First-principles data

Calculations on interstitial hydrogen in low-density amorphous InGaZnO4 (4.75 g/cm³) (N = 168 atoms, sample 5) with DD-PBE0 + transition-state theory with r²SCAN prefactors (remark: a learned potential made the glass; the activation energy is too high, to judge by measurements) yield an activation energy of the defect's diffusivity (charge +1, 100 to 400 °C) of 1.54 eV and a log10 of the diffusivity's Arrhenius prefactor in cm²/s (charge +1, 100 to 400 °C) of -1.0.